Simulation summary

DFT (r2SCAN) run on Au3Cd in Pm-3m finished: unscreened plasma energy of free electrons = 8.73 eV, plasmonic quality −ε1/ε2 at 633 nm = 2.2, sunlight absorbed by an opaque piece = 19 %, daylight through a 10 nm film = 46 %, mean interband ε2 from 800 to 2500 nm = 6.8